PET-OMAD-S (machine-learned potential) gives TaNb3 in Fm-3m (-2% biaxial strain in the (001) plane) an elastic strain energy of 6.702 meV per atom and a direction-averaged in-plane stress σ_ip (positive for tension) of -3.339 GPa. r²SCAN+rVV10 predicts that V₂OTeI₂ in #99 (under 4 GPa pressure) has a ΔV/V of -8.121 %. PBEsol predicts that AlBNP in #156 ((0001) in-plane biaxial strain of -1%) (remark: doubtful) has an ε_s of 10.3. r2SCAN gives ordered Ta₀.₆Nb₀.₄C in #12 (-1% strain applied along the [010] axis) a N(E) within ~0.2 eV of E_F of 0.317 states/eV per atom, an elastic strain energy of 1.941 meV per atom and a σ (uniaxial, tension positive) of -5.427 GPa. r²SCAN+D4 predicts that ZB InAs ((001) plane strained biaxially by +2%, remaining dimensions unchanged) has an elastic strain energy of 8.235 meV per atom and a direction-averaged in-plane stress σ_ip (positive for tension) of 2.330 GPa. PBE gives LaBiAl2O6 in R32 a ΔE_f of -2.81 eV per atom. r2SCAN gives NiRu in P4/mmm a N(E) within ~0.2 eV of E_F of 1.239 states/eV per atom and a Fermi velocity averaged over the Fermi surface of 4.122 10⁵ m/s. GW (G0W0 from PBE) predicts that ordered Sn₀.₅Si₀.₅O₂ in #216 (lattice fixed to that of TiSiO₄) has a theoretical E_g of 6.79 eV.